| crystal | space group | functional | remark | E − E(Immm) [meV per atom] |
|---|---|---|---|---|
| Mo3Ti | P4/mmm, no. 123 | HSE | doubtful: it includes the strain energy of another functional's geometry | 48.77 |